First-principles data

monoclinic Ra3In2Bi4 (space group C2/m) | r²SCAN+rVV10 | sunlight absorbed by an opaque piece 57 % | daylight through a 10 nm film 31 % | width of hyperbolic range 0.00 eV | mean interband ε2 from 800 to 2500 nm 12
orthorhombic LaTaN2 (space group Pnma) | r2SCAN | elastic constant (C11) 436 GPa | elastic constant (C12) 134 GPa | elastic constant (C13) 132 GPa | elastic constant (C22) 283 GPa | elastic constant (C23) 138 GPa | elastic constant (C33) 384 GPa
trigonal Li2Sr3Mg2Bi4 (space group P-3m1) | r²SCAN+rVV10 | mean electron effective mass 0.34 electron masses
rhombohedral Rb4SrBr6 (space group R-3c) | r²SCAN+rVV10 shifted to the HSE06 gap | onset of direct absorption at 1 per μm 5.53 eV | computed onset above band gap 0.04 eV | onset of direct absorption at 10 per μm 6.43 eV | direct absorption at 589 nm 0.00 per μm | efficiency of an ideal solar cell 0.5 μm thick by direct absorption 0.0 %
tetragonal LaIrPtGe2 (space group P4/nmm) | r2SCAN | permittivity at 633 nm (ε1) 1.8 | permittivity at 633 nm (ε2) 15
Tl2CaCdF6 (space group P4/mmm) | r2SCAN | nearest neighbours (Cd–F) 2.19 Å | nearest neighbours (Ca–F) 2.21 Å | nearest neighbours (Tl–F) 3.09 Å
tetragonal SrPtN (space group P42/mmc) | r2SCAN | elastic constant (C11) 301 GPa | elastic constant (C12) 72.5 GPa | elastic constant (C13) 49.9 GPa | elastic constant (C33) 123 GPa | elastic constant (C44) 34.9 GPa | elastic constant (C66) 27.1 GPa
tetragonal PrAuBi2 (space group P4/nmm) | r²SCAN+rVV10 | width of hyperbolic range 0.00 eV | mean interband ε2 from 800 to 2500 nm 30
BaCoZnGa2 (space group P4/mmm) | r2SCAN (remark: metallic, and in good metals electrons carry most of the heat) | bulk over shear modulus 1.53 | longitudinal sound speed 4.43 km/s | transverse sound speed 2.62 km/s | mean sound speed 2.90 km/s | Debye temperature 315 K | minimum lattice thermal conductivity 0.71 W/(m K)
orthorhombic TbOsB2 (space group Pnma) | r2SCAN | mean interband ε2 from 800 to 2500 nm 24
monoclinic HoP5 (space group P21/m) | r2SCAN | shear modulus 48.0 GPa | Young's modulus 118 GPa | Poisson ratio 0.23 | density 4.39 g/cm³ | hydrostatic bulk modulus 69.5 GPa | universal anisotropy index 0.38
tetragonal PtCuAu6 (space group P4/mmm) | r2SCAN | formation energy 0.00 eV per atom
hexagonal YNiGa (space group P-62m) | r2SCAN | mean interband ε2 from 800 to 2500 nm 29
rhombohedral Y5Fe2B6 (space group R-3m) | r2SCAN | nearest neighbours (B–B) 1.79 Å | nearest neighbours (Fe–B) 2.13 Å | nearest neighbours (Y–B) 2.65 Å | nearest neighbours (Y–Fe) 2.86 Å
CrV2Te6 (space group C2/m) | r²SCAN+rVV10 | states at the Fermi level per eV per atom of its element (Cr 3d) 0.22 | states at the Fermi level per eV per atom of its element (V 3d) 0.70 | states at the Fermi level per eV per atom of its element (Te 5s) 0.007 | states at the Fermi level per eV per atom of its element (Te 5p) 0.32
NaPO3NH3 (space group P63) | r2SCAN | mean Bader charge (Na) 0.90 e | mean Bader charge (P) 3.79 e | mean Bader charge (O) -1.57 e | mean Bader charge (N) -1.50 e | mean Bader charge (H) 0.51 e
Sr2IrO3 (space group Immm) | r2SCAN | interband ε2 (0.5 eV) 0.27 | interband ε2 (0.75 eV) 0.89 | interband ε2 (1 eV) 0.60 | interband ε2 (1.25 eV) 0.46 | interband ε2 (1.5 eV) 0.46 | interband ε2 (2 eV) 2.2
Zr2Pd3Cu2 (space group C2/m) | r2SCAN | nearest neighbours (Cu–Cu) 2.67 Å | nearest neighbours (Pd–Cu) 2.69 Å | nearest neighbours (Zr–Pd) 2.73 Å
hexagonal EuAg5 (space group P6/mmm) | r2SCAN | net magnetic moment 1.21 μB per atom
cubic Cs4Ag3SrF12 (space group Im-3m) | HSE06 | sizes of the largest moments within atomic spheres (Ag) 0.62 μB | sizes of the largest moments within atomic spheres (F) 0.10 μB
monoclinic SnBiP (space group C2/m) | r²SCAN+rVV10 | interband ε2 (0.5 eV) 63 | interband ε2 (0.75 eV) 44 | interband ε2 (1 eV) 41 | interband ε2 (1.25 eV) 37 | interband ε2 (1.5 eV) 33 | interband ε2 (2 eV) 22
triclinic CsKSiOSe2 (space group P-1) | r²SCAN+rVV10 | electron density of states mass 0.38 m_e | effective density of conduction states at 300 K 5.9e+18 per cm³ | distance to the next conduction band 0.45 eV | hole mass 1.5 m_e | hole density of states mass 2.8 m_e | effective density of valence states at 300 K 1.2e+20 per cm³
hexagonal Sc3Mg (space group P63/mmc) | r2SCAN | nearest neighbours (Sc–Sc) 3.23 Å | nearest neighbours (Sc–Mg) 3.24 Å
rhombohedral Fe3Al13 (space group R3c) | r2SCAN | absorption of a small sphere in water (400 to 700 nm) 8.3 μm²/μm³ | absorption of a small sphere in water (700 to 1350 nm) 3.2 μm²/μm³